Within PBE+D3(BJ), trigonal Ga8TeSe7 (P3m1) is found to have a hole mass (harmonic mean over directions) of 0.277 m_e.
Within PET-OMat-S (machine-learned potential), orthorhombic W5Mo2 (Fmmm) is found to have a shear modulus (Hill average) of 134.7 GPa and a Young's modulus (Hill average) of 348.3 GPa.
Within PBEsol, tetragonal Ba2FeMoSe6 (I4/m) (at a pressure of 4.5 GPa) (remark: doubtful) is found to have a volume of 22.8 Å³/atom.
NiBN2 (P-6m2) was studied in rVV10, where its energy of formation equals 0.27 eV/atom.
Within r2SCAN, monoclinic Pb2Sn8Se5Te5 (Cm) (under biaxial strain of -2.4% in the (001) plane) is found to have a volume of 30.3 Å³/atom.
Within SevenNet-0 (machine-learned potential), hexagonal InGaS3 (P63/mmc) is found to have a lowest optical phonon at the zone centre (negative if imaginary) of -81.90 cm⁻¹.
Within PBE, rhombohedral InGaO3 (R-3c) is found to have a theoretical band gap of 1.19 eV. In experiments on InGaO3 (β-Ga2O3 type, C2/m), the band gap is 3.3 eV (approximate).
trigonal B2AlN3 (P3m1) was studied in LDA, where its energy of formation equals -1.30 eV/atom.